Computed values

TiBi2, (101) film, about 9 Å thick, with As for the outermost Bi | HSE06 | calculated band gap Eg 0.00 eV
MoRu2Al, (110) film, about 8 Å thick, with Pt for the outermost Ru | HSE06 | calculated band gap Eg 0.00 eV
TaW2Mo4 (I4mm), (110) surface, 4.5 Å film | r2SCAN | calculated band gap Eg 0.00 eV
lutetium scandate(100) (#62), 8.4 Å film | HSE12 | calculated band gap Eg 4.88 eV
TlInF3(100) (#139), 8.6 Å film | PBEsol | calculated band gap Eg 2.44 eV
ordered InP0.5As0.5(100) (#29), 7.3 Å film | HSEsol | calculated band gap Eg 1.89 eV
Pt2PdIn4, (10-11) film, about 7 Å thick (on the ordered crystal's own axes), with Mg for the outermost In | HSE06 | calculated band gap Eg 0.00 eV
Ga2Al (P4/mmm), (001) surface, 12.2 Å film | HSE06 | calculated band gap Eg 0.00 eV
ordered In2Se0.25S0.75 (#8) | HSE06 | calculated band gap Eg 0.00 eV
Ga3PAs2 (Cc) | HSE06 | calculated band gap Eg 1.82 eV
RbK2NbO4 (I-42m) | HSE06 | calculated band gap Eg 5.16 eV
calcium nitride(10-11) (#164), 8.9 Å film | TASK (remark: doubtful: the result may have an error that comes from the set-up or the analysis) | calculated band gap Eg 1.61 eV [measured: bulk Ca3N2 (α, anti-bixbyite, Ia-3): band gap = 1.55 eV]